{"formula": "orthorhombic Y2Ni2Ga", "sg": "Immm, No. 71", "case": "r²SCAN geometry, a < b < c setting", "xc": "r²SCAN + SOC + Boltzmann transport with a constant mean free path", "remark": "not checked against measurements", "three-axis average of the transverse orbital MR at a field-mean free path product of 100 T nm [%]": 1.5, "three-axis average of the transverse orbital MR at a field-mean free path product of 1000 T nm [%]": 35, "longitudinal orbital MR (three-axis average, field × mean free path = 100 T nm) [%]": 0.88, "longitudinal orbital MR (three-axis average, field × mean free path = 1000 T nm) [%]": 19}